Computed values

| Compound | Symmetry | Method | Calculated largest energy gap near the Fermi level [eV] | Calculated energy gap between occupied and unoccupied states [eV] |
|---|---|---|---|---|
| Sr2ZrSnO6 | I4/m | HSE06 | 5.624 | 5.624 |